According to r²SCAN+rVV10, the (011) surface of CaSn2F6 (space group P-1) (ending in SnF over F, F and CaF, from the bulk band edges) has an electron affinity (EA) of 2.9 eV.
According to DFT (r2SCAN), cubic Sr6ZrO8(100) surface (space group Fm-3m) (top layer O, then Sr4O2, from the bulk band edges) has an electron affinity (EA) of -0.1 eV.
According to hybrid DFT (HSE06), cubic Sr3NF3(210) surface (space group Pm-3m) (top layer half a plane of SrF2, then Sr2NF, from the bulk band edges) has an electron affinity (EA) of 0.5 eV.
At the hybrid DFT (HSE06) level, tetragonal K4W2OCl10(114) surface (space group I4/mmm) (top layer 2 Cl (out of OCl4), then Cl, WCl2, 4 K, WCl2, Cl and OCl4, from the bulk band edges) shows an electron affinity (EA) of 3.8 eV.
At the DFT (r2SCAN) level, rhombohedral Sr3CoIrO6(11-20) surface (space group R-3c) (top layer 2 Sr, then 2 O, from the bulk band edges) shows an electron affinity (EA) of 2.0 eV.
According to r²SCAN+rVV10, rhombohedral Te(02-21) surface (space group R-3) (top layer Te, then Te and Te, from the bulk band edges) has an electron affinity (EA) of 4.1 eV. In the lab, Te (P3121) shows an electron affinity of 4.44 eV (298 K).
At the DFT (r2SCAN) level, tetragonal LaBi2O4I(001) surface (space group P4/mmm) (top layer half a plane of I, then Bi, from the bulk band edges) shows an electron affinity (EA) of 5.3 eV.
According to hybrid DFT (HSE06), orthorhombic BiSbSe3(103) surface (space group Pnma) (top layer Se, then Se, Se, BiSb (out of BiSbSe) and BiSbSe, from the bulk band edges) has an electron affinity (EA) of 4.2 eV.
According to r²SCAN+U, a (101) slab of orthorhombic SrMnO(BO3) (space group Pnma) (top layer O (out of SrO3), then B, SrO2 (out of SrO3) and Sr, from the bulk band edges) has an electron affinity (EA) of 2.5 eV.
According to DFT (r2SCAN), orthorhombic K2PdS2(011) surface (space group Immm) (top layer K, then S, from the bulk band edges) has an electron affinity (EA) of 2.2 eV.
According to r²SCAN+rVV10, orthorhombic BaLaCuTe3(101) surface (space group Pnma) (top layer Cu, then Te and Te, from the bulk band edges) has an electron affinity (EA) of 4.3 eV.
At the hybrid DFT (HSE06) level, the (11-1) surface of CaWF5 (space group C2/c) (ending in half a plane of W over 2 F, from the bulk band edges) shows an electron affinity (EA) of 2.0 eV.
At the hybrid DFT (HSE06) level, the (110) surface of Cs3TbF6 (space group Fm-3m) (ending in 2 F over Cs3TbF2, from the bulk band edges) (remark: 4f levels left out) shows an electron affinity (EA) of 0.6 eV.
According to DFT (r2SCAN), orthorhombic TcP3(011) surface (space group Pnma) (top layer P, then TcP2, from the bulk band edges) has an electron affinity (EA) of 4.4 eV.
According to hybrid DFT (HSE06), orthorhombic PbTi2O5(001) surface (space group Pmmn) (top layer Pb, then 2 O and 2 Ti, from the bulk band edges) has an electron affinity (EA) of 1.4 eV.
At the hybrid DFT (HSE06) level, orthorhombic La4O4Se3(010) surface (space group Amm2) (top layer Se (out of La4O4Se3), then La4O4Se (out of La4O4Se3) and La4O4Se3, from the bulk band edges) shows an electron affinity (EA) of 3.0 eV.